| formula | space group | case | functional | net moment [μB per atom] |
|---|---|---|---|---|
| VMo2O8 | C2/m | keeping the TaMo2O8 lattice | v2-sregTM | 0.09 |
| MnCo5Sb | P4/mmm | - | LDA | 0.05 |
| SrMnTeO6 | P312 | - | DD-RSH-CAM | 0.33 |
| MoAgCl6 | R-3 | under uniaxial strain of +2% in the [1-100] direction | r²SCAN | 0.12 |